crystal	symmetry	functional	n (E ∥ a, λ = 589 nm)	index of refraction for b-polarized light (589 nm)	refractive index along the c axis at 589 nm
Ce(IO3)2F2	Pna21	r2SCAN shifted to the HSE06 gap	2.09	2.26	2.17
Rb2PdBr3Cl	Amm2	r2SCAN+rVV10 shifted to the HSE06 gap	1.64	1.95	1.90